Within hybrid DFT (HSE06), a V_Ga + 2H complex near the amorphous SiO₂/amorphous InGaZnO₄ interface (distance from interface 1 into the amorphous InGaZnO₄: 2.6 Å) (remark: one site in one model; includes a wider rearrangement of the stack; not checked against measurements) is found to have an EB (bound if positive) relative to 2 separate interstitial H atoms at 6.0 Å in a-InGaZnO₄, for EF = E_midgap(a-InGaZnO₄) of 1.23 eV and an EB (bound if positive) relative to 2 separate interstitial H atoms at 6.0 Å in a-InGaZnO₄, for EF = E_CBM(a-InGaZnO₄) of 1.93 eV.